First-principles data

## H-terminated Si$_{0.5}$Ge$_{0.5}$(100)-(2×1) (one H per dimer atom), surface Si atom (bonded to Si and 2 Ge, and to Si of the adsorbate; level with the adsorbate-free surface's top heavy atom) beside the adsorbed product of the step Si-H* + SiH(NMe2)3 → Si-SiH(NMe2)2* + HNMe2, coverage 0.82 per nm²
r²SCAN+rVV10 results
remark: one random arrangement of the alloy; the product may have lower forms
bond length d(Si-Si): 2.37 angstrom
distance from Si to its nearest bonded Ge neighbour: 2.40 angstrom
largest bonded Si–Ge distance: 2.46 angstrom
Si–Si(adsorbate) bond length: 2.35 angstrom

## pristine (001) facet of C54-type TiSi$_2$, surface Si atom (bonded to Si and 4 Ti, and to Hf of the adsorbate; level with the adsorbate-free surface's top heavy atom; one of 2 alike) beside reacted HfCp(NMe2)3 (split into C6H18HfN3 (on Si and Ti) and C5H5 (on Ti)), coverage 0.64 per nm²
r²SCAN+rVV10 results
remark: the thin slab distorts; the surface is metastable, as it has a lower form; other products may be lower
bond length d(Si-Si): 2.53 angstrom
distance from Si to its nearest bonded Ti neighbour: 2.56 angstrom
largest bonded Si–Ti distance: 3.08 angstrom
surface–adsorbate Si–Hf bond length: 2.61 angstrom